Simulation summary

formula & case & theory & remark & log10 of the reaction probability per collision from the gas (300 °C, if the layer doesn't block it) \\
\hline
reaction Rh(cod)(Cp)* → Rh(cod)* + (Cp)* on Rh(111) precovered with 7.6 O per nm² & 1.57 nm² cell, cod: 1,5-cyclooctadiene & harmonic transition-state theory on r2SCAN+rVV10//rev-vdW-DF2 & the same calculation in rev-vdW-DF2 missed its lab check on clean surfaces' barriers; the layer has a lower arrangement that the search missed; the energy of spin polarization is rev-vdW-DF2's; the search may have missed a lower arrangement of the layer; the path may rise further; any barrier to entering the layer is left out; only an estimate, as no saddle converged; the slab's lower magnetic state isn't used; may be too fast, as any rise to the separated fragments isn't counted & -0.3 \\
the reaction Ir(hfac)(CO)2* → Ir(hfac)(CO)* + CO* on Ir(111) precovered with 5.6 CO per nm² & 1.61 nm² cell, hfac: hexafluoroacetylacetonate & harmonic transition-state theory on RPBE//rev-vdW-DF2 & may be too fast, as any rise to the separated fragments isn't counted & -30.9 \\
the reaction Ru(EtCp)(dmpd)* → Ru(CH3C(CH)CHC(CH2)CH3)(EtCp)* + H* on Ru(10-15) precovered with 11.8 H per nm² & 1.69 nm² cell, dmpd: 2,4-dimethylpentadienyl & harmonic transition-state theory on RPBE//rev-vdW-DF2 & may be too fast, as any rise to the separated fragments isn't counted & -7.4 \\
HCHO* dissociation to HCO* + H* on PF3/Mo(110) with 3.6 PF3 species/nm² & A = 1.12 nm² & harmonic transition-state theory on rev-vdW-DF2 & this method missed its lab check on clean surfaces' barriers; any barrier to entering the layer is left out & 0.0 \\